* fcc Cu Σ5(210)[001] symmetric tilt grain boundary with substitutional Ni, one Ni atom per 0.14 nm² of boundary, pulled along its normal at 0 K with the lateral lattice held, 30-site bicrystal 3.6 Å across at its narrowest with boundaries 12 Å apart: RPBE (remark: not checked against measurements; the boundary hardly binds this guest, so it's unlikely to reach this coverage; usually a few % past an instability) ideal tensile strength (ITS, max. normal stress) 14.4 GPa